Computed values

SCAN predicts that a neutral native arsenic interstitial in CuPt-ordered Ga<sub>0.5</sub>Al<sub>0.5</sub>As (28-atom cell) has a net spin magnetisation per cell of 1 μB and a largest single-site spin moment (m<sub>max</sub>) of 0.141 μB.
GGA-PBEsol predicts that a neutral Si-on-N antisite (site 2 of 4) in MgZnSi2N4 in P21 (32-atom cell) has a net spin magnetisation per cell of 1 μB and a largest single-site spin moment (m<sub>max</sub>) of 0.180 μB.
r²SCAN predicts that a neutral magnesium vacancy defect (site 3 of 3) in ordered Mg<sub>0.375</sub>Zn<sub>0.625</sub>O in P3m1 (48-atom cell) (remark: doubtful: the moment doesn't fit the electron count, so bands are partly filled on this k-mesh) has a net spin magnetisation per cell of 1.84 μB and a largest single-site spin moment (m<sub>max</sub>) of 0.342 μB.
r²SCAN predicts that a neutral Ga vacancy (site 1 of 3) in InGa3Al2N6 in Pm (24-atom cell) (remark: doubtful: two programs disagree under PBEsol) has a net spin magnetisation per cell of 3 μB.
mBJ predicts that a nitrogen substitutional on oxygen (site 3 of 4) in ordered Sn<sub>0.5</sub>Si<sub>0.5</sub>O<sub>2</sub> in Pc (6.25% N) has a net spin magnetisation per cell of 1 μB and a largest single-site spin moment (m<sub>max</sub>) of 0.608 μB.
r2SCAN+rVV10 predicts that a neutral germanium vacancy defect (site 3 of 4) in ordered Ge<sub>0.25</sub>Si<sub>0.75</sub> in P3m1 (48-atom cell) (remark: doubtful: the moment doesn't fit the electron count, so bands are partly filled on this k-mesh) has a net spin magnetisation per cell of 0.500 μB and a largest single-site spin moment (m<sub>max</sub>) of 0.059 μB.
GGA-PBE gives a silicon substitutional on gallium in AlCoFeGa in P4mm (1 in 8) (remark: doubtful) a net spin magnetisation per cell of 2.133 μB.
rev-vdW-DF2 gives a niobium substitutional on molybdenum in MoO<sub>3</sub>-II (1 in 8) a net spin magnetisation per cell of 1 μB and a largest single-site spin moment (m<sub>max</sub>) of 0.427 μB.
GGA-PBE predicts that a zirconium substitutional on scandium (site 2 of 2) in BiLaO<sub>6</sub>Sc<sub>2</sub> in R3 (25% Zr) has a net spin magnetisation per cell of 0.969 μB and a largest single-site spin moment (m<sub>max</sub>) of 0.135 μB.
HSE06 predicts that neutral zinc on the lanthanum site in La<sub>2</sub>O<sub>6</sub>TiZn in R-3 (30-atom cell) (remark: doubtful) has a net spin magnetisation per cell of 1 μB.
r²SCAN predicts that an antimony substitutional on sulfur in ordered PbS<sub>0.5</sub>Se<sub>0.5</sub> in P4/nmm (1 in 8) (remark: doubtful) has a net spin magnetisation per cell of 0.278 μB and a largest single-site spin moment (m<sub>max</sub>) of 0.058 μB.
GGA-PBEsol gives a neutral titanium vacancy defect in pyrophanite (MnO<sub>3</sub>Ti) in R-3 (40-atom cell) a net spin magnetisation per cell of 1.999 μB and a largest single-site spin moment (m<sub>max</sub>) of 4.237 μB.
LDA gives B substituting for C in beta-K2CO3 in C2/c (25% B) a net spin magnetisation per cell of 0.964 μB and a largest single-site spin moment (m<sub>max</sub>) of 0.186 μB.
PBE+U gives a manganese substitutional on lithium in LiO<sub>6</sub>SbSr<sub>3</sub> in R-3c (1 in 4) (remark: doubtful: the moment doesn't fit the electron count, so bands are partly filled on this k-mesh) a net spin magnetisation per cell of 4.89 μB and a largest single-site spin moment (m<sub>max</sub>) of 4.613 μB.
r²SCAN predicts that a copper substitutional on zinc in Cd<sub>2</sub>MgS<sub>4</sub>Zn in P3m1 (1 in 4) (remark: doubtful: the moment doesn't fit the electron count, so bands are partly filled on this k-mesh) has a net spin magnetisation per cell of 0.885 μB and a largest single-site spin moment (m<sub>max</sub>) of 0.366 μB.
LDA predicts that a neutral bismuth vacancy defect in PbFCl-type BiBrO (24-atom cell) (remark: doubtful) has a net spin magnetisation per cell of 0.002 μB and a largest single-site spin moment (m<sub>max</sub>) of 0.000 μB.